Computed values

c-C5H5(a) + O(a) → c-[CCHCHCHCH](a) + OH(a) on Ru(10-11)
functional: optB88-vdW//rev-vdW-DF2
remark: not checked against measurements
reaction energy (each species adsorbed separately): 0.61 eV

decomposition of surface-bound SiF3N(CH3)2 to surface-bound N(CH3)2 and SiF3 on silicon-terminated C54-TiSi2(111)
functional: rev-vdW-DF2
remark: not checked against measurements
reaction energy (each species adsorbed separately): -0.31 eV

OH-covered Cu2O(100) (5.6 bridging OH per nm²), a model for native Cu oxide, reaction [C4H12NSi]* + Ru(tmm)(CO)3 → [C4H12NSi]Ru(tmm)(CO)2* + CO (Ru(tmm)(CO)3 = tricarbonyl(trimethylenemethane)ruthenium) at a full inhibitor layer of bis(dimethylamino)dimethylsilane (bound by SiMe2(NMe2)2 + H* → SiC4H12N* + C2H7N; 1.4 per nm²), less one molecule per cell,, 1.43 nm² surface unit cell
functional: rev-vdW-DF2//r²SCAN+rVV10
remark: not checked against measurements
reaction energy (from the separated reactants to the adsorbed products): 0.69 eV
reaction energy (from the separated reactants to the separated products): 0.97 eV

the reaction Mo(NH)(OH)Cl2* → Mo(NH)(OH)Cl* + Cl* on Mo/N-terminated β-Mo2N(001)
functional: rev-vdW-DF2
remark: this method puts whole depositions too far uphill; the program warned about an electronic state
reaction energy (each species adsorbed separately): 0.22 eV

bare W(110), reaction MoCl5 → MoCl4* + Cl* at a full inhibitor layer of acetylacetone (enol) (bound by Hacac → C5H7O2* + ½ H2; 2.7 per nm²), less one molecule per cell,, 1.48 nm² cell
functional: rev-vdW-DF2//r²SCAN+rVV10
remark: not checked against measurements; its electronic state is in doubt; other bonds change too
reaction energy (from the separated reactants to the adsorbed products): -6.05 eV

CH3C(CH2)N + O → CH3C(CH)N + OH reaction with all species adsorbed on Mo(110)
functional: optB88-vdW//rev-vdW-DF2
remark: not checked against measurements
reaction energy (each species adsorbed separately): 0.71 eV

a-AlN, reaction Al-N + H2 → Al-H + H-N of one molecule with one Al-N bond, lowest value found among bonds of this type
functional: r²SCAN+rVV10
remark: this method missed its lab check on reaction energies; a learned potential made the glass; the search is unsure in glasses with a metal; the attacked bond doesn't fully break
reaction energy (from the free gas and the empty glass, negative if favourable): -0.97 eV

SiOCH, modeled as methylated amorphous SiO2 with 2.8 Si-CH3 and 1.4 OH per nm², reaction RuCpEt(CO)2 → Ru(C5H5)Et(CO)* + CO (RuCpEt(CO)2 = dicarbonyl(cyclopentadienyl)(ethyl)ruthenium) at a full inhibitor layer of (dimethylamino)trimethylsilane (bound by SiMe3(NMe2) + H* → SiC3H9* + C2H7N; 0.7 per nm²), 1.45 nm² surface unit cell
functional: optB88-vdW//r²SCAN+rVV10
remark: not checked against measurements; one patch of a glass that a learned potential made; the slab may have a lower form
reaction energy (from the separated reactants to the adsorbed products): 1.19 eV

bare (111) face of copper, reaction CH3S* + H2 → MeSH + H* at a full inhibitor layer of methanethiol (bound by MeSH → CH3S* + ½ H2; 6.1 per nm²), 1.48 nm² surface unit cell
functional: RPBE//r²SCAN+rVV10
remark: r2SCAN+rVV10 missed its lab check on layers' densities and losses
reaction energy (from the separated reactants to the adsorbed products): 0.65 eV
reaction energy (from the separated reactants to the separated products): 0.20 eV
reaction energy (from the separated reactants to the separated products, with the surface annealed): -0.03 eV
desorption energy of the gaseous product: -0.45 eV

elementary step cyclo[CH(O)CH2CH2CHCHCH]* → cyclo[CH(O)CH2CHCHCHCH]* + H* on the Rh(111) surface
functional: RPBE//rev-vdW-DF2
remark: not checked against measurements
reaction energy (each species adsorbed separately): 0.00 eV

bare TiN(100), reaction Mo(NtBu)2(NMe2)2 → Mo(NtBu)2(NMe2)* + NMe2* (Mo(NtBu)2(NMe2)2 = bis(tert-butylimido)bis(dimethylamido)molybdenum) at a full inhibitor layer of acetic acid (bound by AcOH → C2H3O2* + ½ H2; 5.6 per nm²), 1.78 nm² cell
functional: rev-vdW-DF2//r²SCAN+rVV10
remark: not checked against measurements; a surface atom is drawn up, over an unknown barrier; the inhibitors move aside, over an unknown barrier
reaction energy (from the separated reactants to the adsorbed products): 3.12 eV

otherwise hydrogen-terminated Si(110) surface, reaction SiH3* → SiH* + H2(g) (elimination from an adsorbed fragment; the group's H leaves with one of its own H atoms) at two bonded surface atoms (Ge-SiH3 and Ge-H), surface cell area 1.25 nm²
functional: rev-vdW-DF2//r²SCAN+rVV10
remark: not checked against measurements
reaction energy (to the separated products): 1.81 eV
reaction energy (to the adsorbed products, before desorption): 1.75 eV
desorption energy of the gaseous product: 0.06 eV